First-principles data

Cr6AlP (Pm-3), Bi substituting for P, 1 in 4
functional: HSE06
substitutional energy: 4.63 eV

PdGeS3, Fe(Pd) center in a sheet, site fraction 1/4
functional: GGA-PBEsol
remark: doubtful: a reported test of magnetic order or of stability may not show what is said of it
substitutional energy: -0.25 eV

Ti2Pt9Ge (P4/mmm, No. 123), Ni(Pt) center (site 1 of 4), site fraction 1/18
functional: GGA-PBEsol
substitutional energy: 0.06 eV

tetracobalt nitride (Pm-3m, No. 221), C(N) center, site fraction 1/8
functional: PET-OMat-S (machine-learned potential)
substitutional energy: 0.70 eV

Sr5Bi2O2 (P4/mmm, No. 123), Ca(Sr) center (14-fold site), site fraction 1/20
functional: optB88-vdW
remark: doubtful: it includes the strain energy of another functional's geometry
substitutional energy: -0.21 eV

chalcopyrite copper thiogallate (I-42d, No. 122), Pt(Ga) center, site fraction 1/8
functional: GGA-PBEsol
substitutional energy: 2.35 eV

Cd2P3I (C2/c, No. 15), Br(I) center, site fraction 1/6
functional: GGA-PBEsol
substitutional energy: -0.34 eV

strontium hafnium oxide (Cmcm, No. 63), Cd(Sr) center (8-fold site), site fraction 1/8
functional: GGA-PBEsol
remark: doubtful: the cell's symmetry or starting geometry may have kept it from a lower structure
substitutional energy: 5.03 eV

NbTe4 (C2/c), Ba substituting for Nb, 1 in 6
functional: MACE-MPA-0 (machine-learned potential)
substitutional energy: -0.06 eV

V2MoSi (P42/mmc, No. 131), Cr(V) center, site fraction 1/16
functional: r²SCAN
substitutional energy: 0.53 eV

Ba2Mg2Ga (P-1, No. 2), Si(Ga) center, site fraction 1/6
functional: r²SCAN
substitutional energy: 0.06 eV

ZrTi5C6 (C2/m), P substituting for C (site 1 of 2), 1 in 18
functional: rev-vdW-DF2
remark: doubtful: it includes the strain energy of another functional's geometry
substitutional energy: 0.71 eV

Fr2BeSe2 (Ibam, No. 72), Cu(Be) center, site fraction 1/6
functional: SCAN+rVV10
remark: doubtful: it includes the strain energy of another functional's geometry
substitutional energy: 1.68 eV

CrB-type tantalum monoboride, Nb(Ta) center, site fraction 1/14
functional: HSE06
substitutional energy: 0.00 eV

AgAl (Fmm2, No. 42), Pb(Ag) center (site 2 of 4), site fraction 1/12
functional: HSE06
substitutional energy: 1.11 eV

Tl3Cu3Ta2S8 (P1), Se substituting for S (site 1 of 4), 1 in 16
functional: rev-vdW-DF2
remark: doubtful: it includes the strain energy of another functional's geometry
substitutional energy: 0.43 eV